compound, space group, system, method, remark, energy of substitution [eV]
Ba2Au4Sn3Sb, C222, "Ag substituting for Au (site 1 of 3), 1 in 12", GAM, doubtful: it includes the strain energy of another functional's geometry, 0.47